Formula	Symmetry	System	Method	Result
ordered Ba0.5Ca0.5AgAs	P-3m1	-	r2SCAN and r2SCAN+rVV10	low-frequency dielectric constant 35.3
hexagonal InFeO3	P63/mmc	temp. 300 K	r2SCAN+U	κL,a 22 W m⁻¹ K⁻¹; lattice thermal conductivity along [010] 22 W m⁻¹ K⁻¹; κph ∥ c 19 W m⁻¹ K⁻¹